chromium rhodium oxide (Cr2RhO6) (Cmmm, #65), (010) face
functional: r²SCAN
surface energy: 1.20 J/m2

copper aluminum oxide (CuAl3O6) (C2, #5), (111) face
functional: r²SCAN+U
surface energy: 1.64 J/m2

Mg16Sb8N23F (P1), (010) surface
functional: r²SCAN
surface energy: 1.29 J/m2

Mn2Ti2F15 (C2), (10-1) surface
functional: r²SCAN+U+rVV10
surface energy: 0.49 J/m2

Pd3Pb3Bi4 (P4/m), (103) surface
functional: r²SCAN
surface energy: 0.50 J/m2

(0001)-oriented Ge7S3 surface (P-3, #147)
functional: r²SCAN
surface energy: 0.50 J/m2

ScPd6Sn intermetallic (P4/mmm, #123), (101) face
functional: r²SCAN
surface energy: 1.61 J/m2

(100)-oriented BiGe3Te4 surface (Pm, #6)
functional: optB86b-vdW
surface energy: 0.31 J/m2

(100)-oriented Ca9As2S6 surface (Pnma, #62)
functional: r²SCAN
remark: may be polar
surface energy: 0.89 J/m2

(10-13)-oriented NaYPt6Ag2B2 surface (P6/mmm, #191)
functional: r²SCAN
surface energy: 1.40 J/m2

lead beryllium oxide (PbBe3O4) (P-62c, #190), (0001) face
functional: r²SCAN
surface energy: 0.67 J/m2

Tm3Pt2Ga9 intermetallic (Immm, #71), (123) face
functional: r²SCAN
surface energy: 1.18 J/m2

CsCuSc2Se4 (Cmcm), (130) surface, another cut
functional: r²SCAN+rVV10
surface energy: 0.54 J/m2

(21-30)-oriented GeSi7C8 surface (P3m1, #156)
functional: r²SCAN
surface energy: 2.73 J/m2

manganese silicide (Mn5Si) (C2/m, #12), (001) face
functional: r²SCAN
surface energy: 1.93 J/m2

gallium aluminum telluride (GaAlTe3) (Cc, #9), (010) face
functional: r²SCAN+rVV10
surface energy: 0.40 J/m2

rubidium gallium oxide (RbGa3O5) (P2_12_12_1, #19), (101) face
functional: r²SCAN
surface energy: 0.88 J/m2

potassium sodium tin sulfide (K3NaSn2S6) (C2/m, #12), (110) face
functional: r²SCAN+rVV10
surface energy: 0.39 J/m2

magnesium zinc telluride (MgZn3Te4) (I-42m, #121), (103) face
functional: r²SCAN
surface energy: 0.48 J/m2

scandium indium nitride (Sc6In2N5) (P6_3/mmc, #194), (0001) face
functional: r²SCAN+rVV10
surface energy: 0.87 J/m2

SrSn intermetallic (Cmcm, #63), (111) face
functional: r²SCAN
surface energy: 0.52 J/m2

(001)-oriented Sc2Se2S surface (C2/m, #12)
functional: r²SCAN
surface energy: 0.64 J/m2

Sb2SiSe4 (P42/m), (100) surface
functional: r²SCAN+rVV10
surface energy: 0.23 J/m2

iron gallium boride (Fe3GaB4) (Pmmm, #47), (112) face
functional: r²SCAN
surface energy: 1.54 J/m2